First-principles data

- (V_O + F) near the interface of amorphous SiO2 with overlying monoclinic HfO2(001), defect depth 0.8 Å from interface 2, host m-HfO2: r2SCAN (remark: one site in one model; the same calculation in HSE06 missed its lab check) E_t − E_V (+1/0, m-HfO2) 4.32 eV